First-principles data

[HSE06 on r2SCAN geometries] In-Ga-Zn oxide (amorphous, 5:1:6 metal atomic ratio), O atom (bonded to 2 In and 2 Zn; 3.70 Å from the defect) at interstitial H (charge +1; as a hydroxyl; nearest metals In at 2.6 Å, In at 2.6 Å, In at 2.7 Å, In at 2.8 Å and Zn at 3.5 Å) (remark: such values missed their lab check; a learned potential made the glass; includes a lasting rearrangement of the glass): quadrupole coupling C_Q of ¹⁷O = -1.98 MHz